Calculated properties

pristine Mo(110) compared to a-Ta₂O₅ with a surface OH density of 4.7 per nm², initial uptake of bis(cyclopentadienyl)dihydridomolybdenum with no inhibitor, gas-phase precursor at a pressure of 10 Pa
functional: transition-state theory on rev-vdW-DF2//r2SCAN+rVV10 (no better than guessing on published processes)
remark: this method missed its lab check on sticking probabilities; first steps on ideal surfaces, not a film's selectivity; one patch of a glass that a learned potential made; the slab has a lower form; this approach missed its lab check on selectivity; uptake on Mo(110) may be too high; uptake on Ta2O5 may be too low
log10 of the uptake rate on Mo(110) over that on Ta2O5 (150 °C): 7.8
log10 of the uptake rate on Mo(110) over that on Ta2O5 (250 °C): 7.3
log10 of the uptake rate on Mo(110) over that on Ta2O5 (350 °C): 6.9